Relaxed structures from a DFT study of interstitial H near the interface of SiO2 on Ge(001)

They can include metastable forms and reference structures, such as a clean host or a free molecule. Learned potentials proposed many of the starting structures, and made any amorphous part.

A periodic cell (Ge96H5O71Si30, charge +1), relaxed in r2SCAN:
202
Lattice="11.3532 0 0 0 11.3532 0 -0.0758 -0.4005 28.642" pbc="T T T"
O 0.113 5.686 0.312
O 5.692 11.221 0.36
Ge 10.046 4.739 0.62
Ge 9.809 10.115 0.625
Ge 6.904 6.931 0.753
Ge 6.718 1.137 1.045
Ge 3.654 3.714 1.034
Ge 4.518 10.079 1.011
Ge 2.055 1.835 1.073
Ge 1.182 6.831 1.182
H 10.563 3.474 1.642
Ge 8.344 5.594 2.228
Ge 11.176 8.602 2.151
Ge 5.629 8.365 2.296
Ge 8.438 11.262 2.276
Ge 5.459 2.726 2.355
Ge 2.884 11.294 2.374
Ge 0.192 2.53 2.517
Ge 2.714 5.454 2.452
Ge 9.864 7.052 3.615
Ge 7.037 4.067 3.671
Ge 4.216 6.924 3.713
Ge 1.361 9.829 3.653
Ge 7.094 9.767 3.719
Ge 9.879 1.225 3.755
Ge 4.243 1.27 3.892
Ge 1.363 4.121 3.947
Ge 8.475 2.699 5.131
Ge 5.668 5.534 5.124
Ge 11.231 5.612 5.148
Ge 2.774 8.38 5.087
Ge 8.48 8.365 5.152
Ge 5.682 11.172 5.19
Ge 11.334 11.189 5.163
Ge 2.811 2.675 5.284
Ge 1.351 1.267 6.619
Ge 7.081 1.271 6.583
Ge 4.256 4.134 6.599
Ge 9.848 4.162 6.558
Ge 1.36 6.988 6.557
Ge 7.051 6.957 6.562
Ge 4.188 9.777 6.55
Ge 9.905 9.775 6.578
Ge 5.654 2.694 8.004
Ge 11.288 2.738 7.964
Ge 2.793 5.555 7.969
Ge 8.448 5.551 8.003
Ge 5.613 8.365 7.957
Ge 11.314 8.382 8.016
Ge 2.784 11.196 7.994
Ge 8.492 11.207 7.987
Ge 4.211 1.264 9.402
Ge 9.893 1.309 9.375
Ge 1.377 4.126 9.396
Ge 7.057 4.124 9.426
Ge 4.21 6.964 9.394
Ge 9.879 6.956 9.428
Ge 1.367 9.811 9.434
Ge 7.031 9.785 9.374
Ge 11.296 -0.078 10.809
Ge 2.788 2.683 10.816
Ge 8.48 2.687 10.809
Ge 5.619 5.54 10.816
Ge 11.317 5.536 10.828
Ge 2.812 8.391 10.806
Ge 8.438 8.395 10.82
Ge 5.625 11.191 10.81
Ge 7.059 1.252 12.204
Ge 4.223 4.094 12.22
Ge 9.909 4.075 12.23
Ge 1.396 6.991 12.204
Ge 7.014 6.974 12.247
Ge 9.832 9.887 12.196
Ge 1.364 1.29 12.277
Ge 4.205 9.795 12.262
Ge 11.312 8.505 13.509
Ge 5.662 2.646 13.613
Ge 2.815 5.534 13.594
Ge 8.459 5.505 13.57
Ge 2.761 -0.163 13.688
Ge 8.416 -0.114 13.718
Ge 11.302 2.687 13.728
Ge 5.588 8.377 13.713
Ge 9.93 6.997 14.801
Ge 4.195 1.276 15.048
Ge 7.088 4.061 15.009
Ge 1.352 4.22 15.065
Ge 4.146 6.952 15.113
Ge 1.352 9.769 15.129
Ge 9.851 1.279 15.18
Ge 6.985 9.792 15.157
Ge 0.388 6.19 16.187
Ge 3.051 3.012 16.305
Ge 5.49 5.3 16.336
Ge 8.713 8.464 16.27
Ge 2.243 7.855 16.359
Ge 5.536 -0.113 16.541
Ge 8.796 3.07 16.456
Ge 11.02 10.925 16.525
H 9.873 4.141 16.618
O 9.985 9.533 16.836
O 4.223 4.203 16.915
O 6.643 0.987 17.372
O 10.856 6.07 17.731
O 2.422 2.323 17.82
O 6.487 5.689 17.762
O 8.282 7.666 17.773
H 2.529 8.172 17.824
O 4.585 10.439 17.831
O 8.366 2.717 18.146
O 5.703 8.1 18.1
O 11.268 0.018 18.23
Si 6.938 7.093 18.44
Si 7.034 1.935 18.629
O 1.27 4.522 18.699
Si 5.158 9.378 18.925
O 5.857 2.968 18.985
Si 2.18 3.259 19.113
Si 0.131 5.579 19.135
O 8.93 10.58 19.344
Si 10.535 10.734 19.536
O 3.533 3.87 19.716
O 6.389 9.991 19.747
O 0.79 6.85 19.891
O 11.065 9.243 19.858
O 7.262 1.096 19.984
O 10.354 4.864 20.024
O 7.248 7.026 20.046
O 4.042 8.862 19.956
Si 5.061 3.729 20.143
Si 7.617 10.896 20.222
O 1.502 2.417 20.314
O 5.564 5.223 20.407
O 10.827 0.341 20.805
Si 0.482 8.18 20.759
Si 6.849 5.866 21.112
O 9.524 2.606 21.192
Si 9.537 4.222 21.25
O 8.028 4.771 21.218
Si 3.385 8.378 21.344
O 1.847 8.867 21.302
O 3.352 6.754 21.469
O 5.164 3.003 21.59
O 1.64 4.546 21.828
O 7.849 10.632 21.794
Si 10.416 1.445 21.902
Si 1.579 2.9 21.864
O 11.031 7.695 22.088
Si 2.639 5.681 22.462
O 0.336 2.176 22.58
O 10.282 4.639 22.633
O 6.445 6.365 22.612
O 4.174 9.056 22.587
O 2.879 2.409 22.672
Si 4.234 3.262 22.893
O 9.631 0.697 23.107
Si 8.154 0.061 23.175
O 3.832 4.818 23.156
O 7.125 1.286 23.408
O 1.736 6.578 23.47
Si 0.331 7.399 23.545
O 4.818 0.113 23.581
Si 4.329 9.966 23.915
Si 9.88 5.146 24.1
O 8.289 5.318 24.093
Si 7.03 6.305 24.127
Si 5.746 1.254 24.24
O 5.032 2.696 24.161
O 0.577 8.824 24.257
O 10.64 6.532 24.417
O 7.95 10.361 24.387
O 7.531 7.784 24.515
O 2.89 10.117 24.621
O 5.476 9.348 24.894
Si 7.077 9.211 25.106
O 10.198 4.093 25.295
O 6.1 5.723 25.349
Si 1.598 9.465 25.311
O 6.049 0.996 25.823
O 8.271 2.411 26.023
O 0.787 10.562 26.203
O 2.142 8.281 26.281
Si 9.175 3.674 26.466
H 9.7 7.957 26.607
Si 6.855 2.049 26.749
Si 6.519 4.984 26.745
O 7.481 9.217 26.693
O 6.003 3.446 26.841
O 8.159 4.908 26.863
Si 8.668 8.483 27.525
O 9.958 3.318 27.844
Si 0.794 10.853 27.796
Si 2.455 8.382 27.852
O 1.653 0.847 28.064
O 5.941 5.77 28.053
O 3.955 8.902 28.136
O 7.232 1.497 28.21
H 3.922 3.668 28.24
O 10.727 -0.317 28.548
O 2.194 6.954 28.534
O 8.144 7.324 28.519
O 1.451 9.515 28.496

A periodic cell (Ge96H5O71Si30, charge -1), relaxed in r2SCAN:
202
Lattice="11.3532 0 0 0 11.3532 0 -0.0758 -0.4005 28.642" pbc="T T T"
O 0.005 5.688 0.373
O 5.614 11.229 0.399
Ge 9.799 10.117 0.695
H 6.668 4.044 0.774
Ge 6.953 6.849 0.801
Ge 10.277 4.388 0.916
Ge 6.737 1.11 0.986
Ge 3.57 3.735 0.975
Ge 4.485 10.063 1.092
Ge 2.022 1.822 1.153
Ge 1.133 6.791 1.184
Ge 5.808 3.185 1.767
Ge 8.473 5.517 2.221
Ge 11.185 8.598 2.188
Ge 0.057 2.734 2.318
Ge 5.647 8.322 2.312
Ge 8.4 11.264 2.329
Ge 2.938 -0.002 2.488
Ge 2.686 5.447 2.474
Ge 9.844 7.054 3.627
Ge 9.886 1.328 3.681
Ge 4.437 1.479 3.745
Ge 7.025 4.137 3.68
Ge 4.185 6.932 3.726
Ge 1.359 9.869 3.656
Ge 7.055 9.762 3.762
Ge 1.312 4.093 3.931
Ge 8.424 2.704 5.109
Ge 5.621 5.529 5.143
Ge 11.219 5.615 5.144
Ge 2.741 8.395 5.094
Ge 11.298 11.247 5.118
Ge 2.815 2.64 5.202
Ge 8.467 8.367 5.164
Ge 5.598 11.209 5.151
Ge 9.814 4.163 6.541
Ge 4.173 9.786 6.546
Ge 7.051 1.248 6.56
Ge 1.343 1.288 6.587
Ge 4.193 4.119 6.581
Ge 1.34 6.984 6.56
Ge 7.024 6.956 6.564
Ge 9.891 9.808 6.554
Ge 11.264 2.739 7.941
Ge 5.629 2.692 7.975
Ge 8.424 5.548 7.998
Ge 2.771 5.551 7.971
Ge 5.589 8.366 7.956
Ge 11.293 8.399 7.998
Ge 2.755 11.202 7.976
Ge 8.471 11.213 7.979
Ge 4.19 1.266 9.385
Ge 9.876 1.311 9.366
Ge 1.347 4.123 9.387
Ge 7.028 4.116 9.413
Ge 4.193 6.959 9.394
Ge 9.859 6.964 9.412
Ge 1.351 9.815 9.427
Ge 7.013 9.785 9.367
Ge 11.276 -0.079 10.805
Ge 2.767 2.682 10.805
Ge 8.457 2.685 10.801
Ge 5.598 5.532 10.816
Ge 11.295 5.536 10.817
Ge 2.791 8.388 10.802
Ge 8.417 8.393 10.813
Ge 5.605 11.193 10.799
Ge 7.039 1.249 12.201
Ge 4.201 4.087 12.221
Ge 9.89 4.074 12.222
Ge 1.378 6.981 12.2
Ge 6.997 6.968 12.244
Ge 9.816 9.877 12.19
Ge 1.348 1.288 12.27
Ge 4.191 9.792 12.254
Ge 11.287 8.485 13.507
Ge 5.64 2.639 13.616
Ge 2.796 5.528 13.604
Ge 8.444 5.5 13.57
Ge 2.745 -0.17 13.68
Ge 8.403 -0.121 13.71
Ge 11.287 2.684 13.725
Ge 5.57 8.372 13.712
Ge 9.913 6.982 14.821
Ge 7.078 4.054 15.006
Ge 4.174 1.264 15.052
Ge 1.333 4.212 15.081
Ge 4.136 6.945 15.124
Ge 1.342 9.745 15.108
Ge 9.843 1.263 15.177
Ge 6.976 9.786 15.153
Ge 0.366 6.178 16.219
Ge 3.042 3.003 16.313
Ge 5.496 5.297 16.345
Ge 8.693 8.457 16.285
Ge 8.785 3.054 16.447
Ge 2.227 7.845 16.369
Ge 5.526 -0.122 16.535
Ge 11.022 10.896 16.503
H 9.864 4.123 16.617
O 4.228 4.189 16.902
O 9.972 9.521 16.855
O 6.611 0.99 17.387
O 6.484 5.661 17.797
O 10.839 6.059 17.776
O 8.25 7.676 17.801
H 2.507 8.184 17.831
O 4.588 10.41 17.829
O 2.443 2.336 17.857
O 8.354 2.713 18.146
O -0.016 -0.027 18.208
O 5.663 8.041 18.162
Si 6.929 7.065 18.48
Si 7.021 1.94 18.632
O 1.21 4.48 18.764
Si 5.17 9.37 18.932
O 5.853 2.98 18.999
Si 2.212 3.28 19.143
Si 0.118 5.586 19.183
O 8.97 10.64 19.293
Si 10.573 10.745 19.517
O 3.551 3.999 19.657
O 6.449 9.977 19.685
O 0.808 6.866 19.903
O 11.046 9.248 19.902
O 7.256 1.097 19.986
O 4.073 8.925 20.014
Si 5.05 3.754 20.143
O 10.355 4.927 20.131
O 7.271 6.999 20.085
Si 7.653 10.901 20.181
O 1.654 2.403 20.383
O 5.601 5.21 20.492
O 10.874 0.382 20.76
Si 0.493 8.188 20.783
O 9.557 2.624 21.222
Si 6.88 5.867 21.19
O 8.053 4.771 21.323
O 1.857 8.892 21.305
Si 9.567 4.238 21.352
Si 3.396 8.412 21.379
O 3.372 6.784 21.48
O 5.063 2.96 21.554
O 7.91 10.592 21.738
Si 10.451 1.443 21.895
Si 1.625 2.908 21.927
O 1.68 4.556 21.856
O 11.067 7.691 22.121
Si 2.677 5.704 22.481
O 0.363 2.17 22.586
O 4.158 9.077 22.641
O 10.314 4.607 22.746
O 6.479 6.372 22.686
O 2.873 2.449 22.829
Si 4.255 3.281 22.923
Si 8.192 0.022 23.126
O 9.677 0.646 23.073
O 3.885 4.849 23.158
O 7.173 1.263 23.303
O 4.835 0.154 23.541
O 1.78 6.595 23.493
Si 0.377 7.422 23.583
Si 4.33 10.027 23.944
O 5.147 2.733 24.129
Si 5.819 1.267 24.179
Si 9.931 5.161 24.213
O 8.347 5.364 24.162
Si 7.044 6.288 24.219
O 0.636 8.859 24.259
O 7.963 10.328 24.328
O 10.698 6.559 24.464
O 7.476 7.779 24.63
O 2.896 10.209 24.648
O 5.477 9.42 24.922
Si 7.074 9.25 25.149
Si 1.623 9.512 25.349
O 10.264 4.157 25.437
O 6.121 5.628 25.396
O 6.159 0.975 25.732
O 8.365 2.435 26.016
O 0.78 10.578 26.237
O 2.195 8.323 26.285
Si 9.236 3.68 26.602
H 9.663 8.015 26.643
Si 6.969 1.975 26.722
O 7.505 9.346 26.712
Si 6.549 4.911 26.818
O 6.08 3.348 26.889
O 8.182 4.891 26.936
Si 8.642 8.547 27.574
Si 0.786 10.851 27.845
Si 2.43 8.357 27.883
O 9.946 3.229 27.971
O 1.665 0.822 28.119
O 7.361 1.217 28.072
O 5.943 5.727 28.086
H 3.524 3.801 28.163
O 3.925 8.843 28.226
O 2.089 6.91 28.475
O 8.03 7.392 28.495
O 1.419 9.488 28.506
O 10.714 -0.323 28.583

A periodic cell (Ge96H5O71Si30, charge -1), relaxed in r2SCAN:
202
Lattice="11.3532 0 0 0 11.3532 0 -0.0758 -0.4005 28.642" pbc="T T T"
O 0.147 5.613 0.313
O 5.737 11.067 0.335
Ge 9.809 10.096 0.686
Ge 6.908 6.893 0.813
Ge 10.308 4.418 0.865
Ge 6.677 1.048 1.032
Ge 4.512 10.02 1.044
Ge 1.97 1.855 1.123
Ge 3.608 3.707 1.056
Ge 1.178 6.77 1.165
Ge 8.519 5.582 2.109
H 8.335 2.735 2.178
Ge 11.189 8.558 2.166
Ge 0.017 2.737 2.313
Ge 5.418 2.677 2.307
Ge 8.427 11.262 2.316
Ge 5.591 8.302 2.358
Ge 2.875 11.307 2.371
Ge 2.733 5.476 2.49
Ge 7.464 3.678 3.159
Ge 9.833 7.051 3.637
Ge 1.383 9.804 3.648
Ge 9.954 1.254 3.696
Ge 7.084 9.741 3.728
Ge 4.253 6.856 3.83
Ge 4.223 1.286 3.905
Ge 1.318 4.095 3.893
Ge 5.818 5.349 4.992
Ge 8.523 2.661 5.109
Ge 11.231 5.611 5.13
Ge 2.776 8.364 5.091
Ge -0.002 11.191 5.119
Ge 8.442 8.343 5.186
Ge 5.671 11.174 5.18
Ge 2.789 2.715 5.283
Ge 9.819 4.185 6.543
Ge 6.95 6.917 6.531
Ge 4.168 9.791 6.549
Ge 9.885 9.803 6.544
Ge 1.335 1.28 6.599
Ge 7.059 1.303 6.56
Ge 4.257 4.213 6.554
Ge 1.333 6.996 6.556
Ge 11.261 2.754 7.945
Ge 5.6 8.381 7.949
Ge 5.609 2.729 7.969
Ge 2.765 5.559 7.961
Ge 8.405 5.579 7.98
Ge 11.28 8.404 7.997
Ge 2.763 11.219 7.985
Ge 8.467 11.23 7.964
Ge 4.198 1.285 9.386
Ge 9.871 1.323 9.36
Ge 1.348 4.14 9.387
Ge 7.035 4.131 9.405
Ge 4.185 6.978 9.379
Ge 9.85 6.968 9.409
Ge 1.347 9.822 9.418
Ge 7.008 9.806 9.362
Ge 5.607 -0.141 10.802
Ge 11.275 -0.067 10.795
Ge 2.767 2.699 10.802
Ge 8.457 2.7 10.799
Ge 11.288 5.547 10.816
Ge 5.598 5.553 10.799
Ge 2.789 8.401 10.797
Ge 8.413 8.41 10.804
Ge 7.037 1.269 12.202
Ge 4.2 4.111 12.21
Ge 9.884 4.091 12.223
Ge 1.372 6.998 12.194
Ge 6.989 6.99 12.235
Ge 4.185 9.81 12.248
Ge 9.811 9.895 12.183
Ge 1.343 1.305 12.262
Ge 11.284 8.506 13.501
Ge 5.639 2.666 13.61
Ge 2.794 5.548 13.594
Ge 8.434 5.522 13.564
Ge 2.738 -0.151 13.674
Ge 8.401 -0.104 13.707
Ge 11.283 2.7 13.72
Ge 5.566 8.393 13.708
Ge 9.906 7.004 14.812
Ge 4.169 1.288 15.039
Ge 7.072 4.08 15.007
Ge 1.33 4.231 15.069
Ge 4.131 6.964 15.116
Ge 1.336 9.767 15.108
Ge 9.841 1.28 15.172
Ge 6.971 9.806 15.152
Ge 0.363 6.197 16.204
Ge 3.038 3.026 16.303
Ge 5.485 5.319 16.345
Ge 8.688 8.475 16.283
Ge 8.785 3.075 16.436
Ge 2.222 7.864 16.36
Ge 5.519 -0.094 16.528
Ge 11.014 10.916 16.508
H 9.867 4.141 16.602
O 4.218 4.21 16.909
O 9.964 9.54 16.856
O 6.597 1.027 17.378
O 2.43 2.354 17.842
O 6.464 5.693 17.799
O 10.836 6.077 17.761
O 8.245 7.691 17.798
H 2.502 8.199 17.823
O 4.576 10.447 17.826
O 8.359 2.733 18.136
O 5.662 8.085 18.147
O -0.04 -0.009 18.217
Si 6.917 7.097 18.475
Si 7.019 1.972 18.622
O 1.227 4.518 18.748
Si 5.151 9.401 18.928
O 5.865 3.024 18.998
Si 2.199 3.294 19.13
Si 0.116 5.607 19.167
O 8.942 10.647 19.302
Si 10.546 10.759 19.522
O 3.544 3.975 19.68
O 6.413 10.011 19.706
O 0.797 6.888 19.892
O 11.023 9.264 19.912
O 7.246 1.127 19.976
O 4.044 8.935 19.994
O 10.352 4.938 20.108
O 7.245 7.036 20.083
Si 5.054 3.772 20.151
Si 7.627 10.931 20.186
O 1.598 2.425 20.355
O 5.575 5.242 20.491
O 10.843 0.396 20.768
Si 0.475 8.201 20.783
O 9.536 2.648 21.204
Si 6.859 5.899 21.183
Si 9.55 4.262 21.327
O 8.038 4.805 21.298
O 1.838 8.905 21.31
Si 3.379 8.425 21.367
O 3.354 6.798 21.476
O 5.098 2.987 21.568
O 7.878 10.646 21.749
O 1.661 4.572 21.842
Si 10.428 1.472 21.89
Si 1.603 2.925 21.9
O 11.048 7.686 22.114
Si 2.66 5.714 22.472
O 0.345 2.195 22.576
O 4.156 9.093 22.619
O 10.29 4.628 22.724
O 6.463 6.398 22.684
O 2.868 2.453 22.771
Si 4.243 3.29 22.913
Si 8.167 0.072 23.137
O 9.65 0.698 23.078
O 3.864 4.855 23.15
O 7.145 1.304 23.35
O 1.762 6.598 23.49
O 4.824 0.161 23.559
Si 0.354 7.416 23.578
Si 4.324 10.025 23.935
O 5.092 2.738 24.149
Si 5.785 1.283 24.217
Si 9.901 5.159 24.197
O 8.317 5.369 24.154
Si 7.037 6.324 24.215
O 0.608 8.857 24.249
O 7.95 10.366 24.329
O 10.68 6.549 24.463
O 7.501 7.811 24.606
O 2.885 10.193 24.634
O 5.474 9.414 24.908
Si 7.076 9.272 25.135
Si 1.607 9.503 25.33
O 10.216 4.128 25.402
O 6.117 5.705 25.418
O 6.103 0.994 25.779
O 8.312 2.419 26.061
O 0.775 10.574 26.221
O 2.174 8.308 26.262
Si 9.209 3.668 26.592
H 9.633 7.993 26.638
O 7.511 9.378 26.694
Si 6.894 2.019 26.762
Si 6.534 4.948 26.821
O 6.023 3.403 26.858
O 8.167 4.891 26.937
Si 8.624 8.558 27.563
Si 0.79 10.85 27.827
O 9.966 3.231 27.937
Si 2.441 8.352 27.853
O 1.653 0.835 28.092
O 5.926 5.69 28.132
O 7.223 1.387 28.189
O 3.944 8.824 28.172
H 3.874 3.659 28.259
O 2.124 6.913 28.465
O 7.96 7.421 28.468
O 1.45 9.496 28.488
O 10.723 -0.342 28.575

A periodic cell (Ge96H5O71Si30, charge +1), relaxed in r2SCAN:
202
Lattice="11.3532 0 0 0 11.3532 0 -0.0758 -0.4005 28.642" pbc="T T T"
O 5.623 11.233 0.344
O 11.31 5.634 0.365
Ge 9.797 10.141 0.635
Ge 6.955 6.902 0.795
Ge 6.691 1.11 1.044
Ge 3.638 3.709 1.028
Ge 4.499 10.056 1.043
Ge 2.015 1.849 1.095
Ge 10.271 4.406 1.068
Ge 1.104 6.795 1.125
Ge 11.153 8.595 2.143
Ge 8.386 5.513 2.222
Ge 5.455 2.74 2.341
Ge 5.659 8.36 2.312
Ge 8.426 11.281 2.293
Ge 0.081 2.696 2.358
Ge 2.698 5.482 2.411
Ge 2.853 11.294 2.372
Ge 9.834 7.046 3.614
Ge 1.327 9.838 3.646
Ge 9.879 1.318 3.698
Ge 7.002 4.101 3.683
Ge 4.19 6.948 3.701
Ge 7.094 9.779 3.738
Ge 4.227 1.28 3.872
Ge 1.339 4.139 3.9
Ge 8.449 2.725 5.119
Ge 5.623 5.548 5.126
Ge 11.229 5.628 5.135
Ge 2.749 8.4 5.08
Ge 11.297 11.238 5.119
Ge 2.784 2.696 5.25
Ge 8.473 8.37 5.16
Ge 5.665 11.191 5.185
Ge 9.835 4.179 6.545
Ge 4.172 9.791 6.542
Ge 1.333 1.282 6.594
Ge 7.069 1.289 6.575
Ge 4.222 4.144 6.591
Ge 1.347 7.001 6.554
Ge 7.027 6.965 6.558
Ge 9.896 9.806 6.558
Ge 5.636 2.709 7.993
Ge 11.274 2.75 7.95
Ge 2.775 5.566 7.97
Ge 8.434 5.563 7.995
Ge 5.597 8.378 7.953
Ge 11.302 8.406 8.002
Ge 2.766 11.214 7.979
Ge 8.477 11.22 7.979
Ge 4.196 1.277 9.392
Ge 9.883 1.319 9.367
Ge 1.36 4.135 9.392
Ge 7.045 4.134 9.419
Ge 4.199 6.973 9.392
Ge 9.867 6.974 9.416
Ge 1.358 9.824 9.427
Ge 7.018 9.798 9.369
Ge 5.612 -0.15 10.805
Ge 11.286 -0.068 10.805
Ge 2.777 2.694 10.81
Ge 8.47 2.696 10.804
Ge 11.303 5.548 10.82
Ge 5.61 5.551 10.813
Ge 2.8 8.401 10.803
Ge 8.426 8.406 10.813
Ge 7.051 1.26 12.202
Ge 4.215 4.102 12.217
Ge 9.9 4.085 12.226
Ge 1.388 6.995 12.202
Ge 7.007 6.983 12.245
Ge 9.825 9.891 12.191
Ge 1.357 1.298 12.273
Ge 4.198 9.803 12.259
Ge 11.301 8.503 13.508
Ge 5.655 2.656 13.612
Ge 2.809 5.54 13.599
Ge 8.453 5.514 13.57
Ge 2.754 -0.156 13.685
Ge 8.412 -0.111 13.713
Ge 11.297 2.695 13.726
Ge 5.581 8.385 13.714
Ge 9.926 6.996 14.813
Ge 4.192 1.28 15.047
Ge 7.085 4.071 15.01
Ge 1.349 4.221 15.075
Ge 4.145 6.956 15.12
Ge 1.348 9.765 15.12
Ge 9.851 1.277 15.176
Ge 6.987 9.794 15.157
Ge 0.382 6.188 16.204
Ge 3.056 3.014 16.312
Ge 8.707 8.462 16.284
Ge 8.8 3.073 16.444
Ge 5.497 5.31 16.35
Ge 2.237 7.859 16.364
Ge 5.543 -0.104 16.536
Ge 11.022 10.917 16.518
H 9.879 4.142 16.599
O 9.979 9.533 16.847
O 4.228 4.207 16.913
O 6.643 1 17.376
O 2.458 2.329 17.845
O 6.48 5.684 17.795
O 10.858 6.05 17.756
O 8.282 7.661 17.791
H 2.524 8.192 17.825
O 4.6 10.438 17.826
O 8.377 2.728 18.14
O 5.71 8.091 18.133
O 11.302 -0.004 18.224
Si 6.945 7.085 18.47
Si 7.047 1.948 18.626
O 1.271 4.503 18.729
Si 5.173 9.389 18.928
O 5.876 2.984 18.995
Si 2.221 3.269 19.134
Si 0.15 5.578 19.158
O 8.955 10.598 19.336
Si 10.559 10.734 19.532
O 3.564 3.929 19.711
O 6.411 10.005 19.74
O 0.824 6.859 19.886
O 11.065 9.24 19.886
O 7.284 1.111 19.982
O 4.053 8.896 19.967
O 10.394 4.889 20.096
O 7.271 7.017 20.078
Si 5.082 3.737 20.158
Si 7.639 10.91 20.21
O 1.589 2.412 20.353
O 5.609 5.211 20.48
O 10.863 0.354 20.79
Si 0.501 8.176 20.767
O 9.562 2.612 21.221
Si 6.893 5.868 21.166
Si 9.582 4.226 21.311
O 8.078 4.783 21.292
Si 3.403 8.392 21.347
O 1.861 8.87 21.314
O 3.386 6.766 21.467
O 5.15 2.969 21.587
O 7.878 10.64 21.781
Si 10.458 1.439 21.905
Si 1.623 2.903 21.9
O 1.679 4.551 21.857
O 11.066 7.664 22.1
Si 2.687 5.693 22.47
O 0.373 2.169 22.592
O 4.19 9.067 22.593
O 10.32 4.608 22.714
O 6.507 6.355 22.68
O 2.899 2.427 22.754
Si 4.269 3.27 22.913
O 9.68 0.672 23.105
Si 8.193 0.058 23.163
O 3.887 4.834 23.159
O 7.19 1.304 23.401
O 4.875 0.134 23.541
O 1.797 6.596 23.485
Si 0.39 7.413 23.554
Si 4.35 10.003 23.9
Si 5.802 1.264 24.217
O 5.101 2.714 24.166
Si 9.95 5.161 24.169
O 8.36 5.338 24.199
Si 7.078 6.302 24.2
O 0.619 8.859 24.227
O 7.967 10.358 24.369
O 10.723 6.541 24.459
O 7.534 7.791 24.591
O 2.907 10.204 24.587
O 5.481 9.381 24.896
Si 7.079 9.242 25.125
Si 1.625 9.529 25.28
O 10.266 4.123 25.403
O 6.17 5.688 25.425
O 6.099 0.974 25.799
O 8.331 2.377 26.047
O 2.192 8.356 26.243
O 0.793 10.612 26.17
Si 9.19 3.66 26.492
H 9.679 8.019 26.609
O 7.479 9.303 26.708
Si 6.891 1.999 26.757
Si 6.557 4.942 26.824
O 6.054 3.396 26.868
O 8.207 4.842 26.991
Si 8.646 8.529 27.537
Si 2.397 8.374 27.834
Si 0.776 10.882 27.769
O 9.98 3.122 27.911
H 10.025 2.151 27.982
O 1.61 0.885 28.062
O 5.962 5.7 28.128
O 7.297 1.416 28.198
H 3.891 3.644 28.224
O 3.902 8.797 28.223
O 1.992 6.923 28.386
O 10.679 -0.273 28.478
O 8.09 7.347 28.473
O 1.414 9.538 28.463
